DFT results

PBEsol predicts that the (110) surface of FeRhCoGa (space group F-43m) (6.2 Å film) has a surface energy σ of 2.14 J/m^2.